Compound  Symmetry  System  Method  Remark  Result
diamond-cubic germanium  -  N-Al pair (NGe–AlGe), energetically preferred configuration in each charge state  HSE06  -  (0/-2) charge transition level above the VBM at -1.5% hydrostatic volume change 0.528 eV; (0/-2) charge transition level above the VBM at +1.5% hydrostatic volume change 0.473 eV; defect level (0/-2) above Ev with +2% biaxial strain in the (001) plane, in the energetically preferred orientation 0.247 eV; ε(0/-2) − E_VBM for the lowest-energy orientation under [110] uniaxial stress at -1% strain 0.412 eV; ε(0/-2) − E_VBM for the lowest-energy orientation under [110] uniaxial stress at +1% strain 0.406 eV
monoclinic zirconium(IV) oxide  P2_1/c, #14  Y-Ta pair (YZr–TaZr), energetically preferred configuration in each charge state  HSE06  the supercell may bias an open shell's anisotropy; not checked against measurements  (+1/0) charge transition level above the VBM at -1.5% hydrostatic volume change 0.366 eV; (+1/0) charge transition level above the VBM at +1.5% hydrostatic volume change 0.387 eV; ε(+1/0) − E_VBM at -2% biaxial (001) strain 0.392 eV; ε(+1/0) − E_VBM at +2% biaxial (001) strain 0.400 eV; Fermi level above EV at which the stable charge state changes between +1 and 0, at -1% strain under uniaxial stress along [100] 0.375 eV; Fermi level above EV at which the stable charge state changes between +1 and 0, at +1% strain under uniaxial stress along [100] 0.365 eV
ZB gallium monoarsenide  -  substitutional W impurity at the Ga site (WGa), energetically preferred configuration in each charge state  HSE06  the spin is unsure  (0/-1) charge transition level above the VBM at -1.5% hydrostatic volume change 1.329 eV; defect level (0/-1) above Ev with -2% biaxial strain in the (001) plane, in the energetically preferred orientation 1.275 eV
alpha-Al2O3  R-3c  C on Al's site next to Mg on Al's site, in its lowest form at each charge  HSE06  the supercell may bias an open shell's anisotropy; its two charges lie on unlike sites or axes; not checked against measurements  (+1/0) charge transition level above the VBM at -1.5% hydrostatic volume change 0.954 eV; (+1/0) charge transition level above the VBM at +1.5% hydrostatic volume change 1.022 eV; ε(+1/0) − E_VBM at -2% biaxial (001) strain 0.915 eV; ε(+1/0) − E_VBM at +2% biaxial (001) strain 0.872 eV; ε(+1/0) − E_VBM for the lowest-energy orientation under [100] uniaxial stress at -1% strain 0.985 eV; ε(+1/0) − E_VBM for the lowest-energy orientation under [100] uniaxial stress at +1% strain 0.972 eV
C-type yttrium sesquioxide  -  substitutional Sb impurity at the Y site (SbY), energetically preferred configuration in each charge state  HSE06  not checked against measurements  (+2/0) charge transition level above the VBM at -1.5% hydrostatic volume change 3.256 eV; (+2/0) charge transition level above the VBM at +1.5% hydrostatic volume change 3.100 eV; defect level (+2/0) above Ev with -2% biaxial strain in the (001) plane, in the energetically preferred orientation 3.244 eV; defect level (+2/0) above Ev with +2% biaxial strain in the (001) plane, in the energetically preferred orientation 3.011 eV; ε(+2/0) − E_VBM for the lowest-energy orientation under [110] uniaxial stress at -1% strain 3.198 eV; ε(+2/0) − E_VBM for the lowest-energy orientation under [110] uniaxial stress at +1% strain 3.152 eV
alpha-quartz SiO2  P3221  S on O's site next to interstitial H, in its lowest form at each charge  HSE06  not checked against measurements  (+1/-1) charge transition level above the VBM at -1.5% hydrostatic volume change 4.997 eV; (+1/-1) charge transition level above the VBM at +1.5% hydrostatic volume change 4.943 eV; ε(+1/-1) − E_VBM at -2% biaxial (001) strain 5.044 eV; ε(+1/-1) − E_VBM at +2% biaxial (001) strain 4.895 eV; ε(+1/-1) − E_VBM for the lowest-energy orientation under [100] uniaxial stress at -1% strain 4.983 eV; ε(+1/-1) − E_VBM for the lowest-energy orientation under [100] uniaxial stress at +1% strain 4.944 eV
zinc-blende indium monophosphide  -  substitutional Ag impurity at the In site (AgIn), energetically preferred configuration in each charge state  HSE06  -  (-1/-2) charge transition level above the VBM at -1.5% hydrostatic volume change 0.642 eV; (-1/-2) charge transition level above the VBM at +1.5% hydrostatic volume change 0.624 eV; defect level (-1/-2) above Ev with -2% biaxial strain in the (001) plane, in the energetically preferred orientation 0.636 eV; defect level (-1/-2) above Ev with +2% biaxial strain in the (001) plane, in the energetically preferred orientation 0.594 eV; ε(-1/-2) − E_VBM for the lowest-energy orientation under [110] uniaxial stress at -1% strain 0.630 eV; ε(-1/-2) − E_VBM for the lowest-energy orientation under [110] uniaxial stress at +1% strain 0.620 eV
boron nitride  F-43m, #216  C-C pair (CN–CN), energetically preferred configuration in each charge state  HSE06  not checked against measurements  (0/-1) charge transition level above the VBM at -1.5% hydrostatic volume change 1.706 eV; (0/-1) charge transition level above the VBM at +1.5% hydrostatic volume change 1.672 eV; defect level (0/-1) above Ev with -2% biaxial strain in the (001) plane, in the energetically preferred orientation 1.844 eV; defect level (0/-1) above Ev with +2% biaxial strain in the (001) plane, in the energetically preferred orientation 1.569 eV; ε(0/-1) − E_VBM for the lowest-energy orientation under [110] uniaxial stress at -1% strain 1.774 eV; ε(0/-1) − E_VBM for the lowest-energy orientation under [110] uniaxial stress at +1% strain 1.661 eV
wurtzite gallium mononitride  -  S-F pair (SN–FN), energetically preferred configuration in each charge state  HSE06  the pair may not be bound; its two charges lie on unlike sites or axes; not checked against measurements  (+3/+1) charge transition level above the VBM at -1.5% hydrostatic volume change 1.827 eV; (+3/+1) charge transition level above the VBM at +1.5% hydrostatic volume change 1.864 eV; ε(+3/+1) − E_VBM at -2% biaxial (001) strain 1.650 eV; ε(+3/+1) − E_VBM at +2% biaxial (001) strain 1.874 eV; ε(+3/+1) − E_VBM for the lowest-energy orientation under [100] uniaxial stress at -1% strain 1.733 eV; ε(+3/+1) − E_VBM for the lowest-energy orientation under [100] uniaxial stress at +1% strain 1.808 eV
diamond cubic elemental silicon  -  Se-Bi pair (SeSi–BiSi), energetically preferred configuration in each charge state  HSE06  -  (+1/0) charge transition level above the VBM at -1.5% hydrostatic volume change 0.984 eV; (+1/0) charge transition level above the VBM at +1.5% hydrostatic volume change 1.001 eV; defect level (+1/0) above Ev with -2% biaxial strain in the (001) plane, in the energetically preferred orientation 0.832 eV; defect level (+1/0) above Ev with +2% biaxial strain in the (001) plane, in the energetically preferred orientation 0.783 eV; ε(+1/0) − E_VBM for the lowest-energy orientation under [110] uniaxial stress at -1% strain 0.917 eV; ε(+1/0) − E_VBM for the lowest-energy orientation under [110] uniaxial stress at +1% strain 0.964 eV
ordered Hf0.5Zr0.5O2  Pc, #7  Sc-C pair (ScHf–CO), ordered alloy, lowest-energy configuration for each charge state  HSE06  the spin is unsure; its two charges lie on unlike sites or axes; not checked against measurements  (+1/-1) charge transition level above the VBM at -1.5% hydrostatic volume change 3.297 eV; (+1/-1) charge transition level above the VBM at +1.5% hydrostatic volume change 3.227 eV; ε(+1/-1) − E_VBM at -2% biaxial (001) strain 3.267 eV; ε(+1/-1) − E_VBM at +2% biaxial (001) strain 3.243 eV; Fermi level above EV at which the stable charge state changes between +1 and -1, at -1% strain under uniaxial stress along [100] 3.229 eV; Fermi level above EV at which the stable charge state changes between +1 and -1, at +1% strain under uniaxial stress along [100] 3.286 eV